Calculated properties

Calculations on Ag7Cu (space group Cmmm) with PET-OMat-S (machine-learned potential) yield a lowest optical phonon at the zone centre (negative if imaginary) of 46.58 cm⁻¹.
With DFT-PBEsol, we obtain for Ni6Cu3Sn2Sb (space group P-3m1) a lowest optical phonon at the zone centre (negative if imaginary) of 51.43 cm⁻¹.
With DFT-PBEsol, we obtain for tetragonal VCu2 (space group I4/mmm, tetragonal) a lowest optical phonon at the zone centre (negative if imaginary) of 160.0 cm⁻¹.
Calculations on tetragonal HfTi4N4 (space group I4/m, tetragonal) with DFT-PBEsol yield a lowest optical phonon at the zone centre (negative if imaginary) of 151.0 cm⁻¹.
Calculations on cubic TiV2Mo (space group Fm-3m, cubic) with PET-MAD-S 1.6 (machine-learned potential) yield a lowest optical phonon at the zone centre (negative if imaginary) of 194.7 cm⁻¹.
Calculations on trigonal Pd2AgSn2 (space group P-3m1, trigonal) with PET-OMat-S (machine-learned potential) yield a lowest optical phonon at the zone centre (negative if imaginary) of 67.97 cm⁻¹.
Calculations on Ti4CrPd3 (space group P4/mmm) with DFT (r2SCAN) yield a lowest optical phonon at the zone centre (negative if imaginary) of 57.57 cm⁻¹.
With MACE-MPA-0 (machine-learned potential), we obtain for monoclinic W2Mo8Cr (space group C2/m, monoclinic) a lowest optical phonon at the zone centre (negative if imaginary) of 113.3 cm⁻¹.